First-principles data

La₂Ni₈ZnGa [No. 187] was studied in DFT (PBEsol), where its density of states within about 0.4 eV of the Fermi energy equals 0.722 states/eV per atom.

GeSi7 [Amm2] (+0.5% biaxial strain in the (100) plane) was studied in rSCAN, where its hole eff. mass (directional harmonic avg.) equals 0.198 mₑ.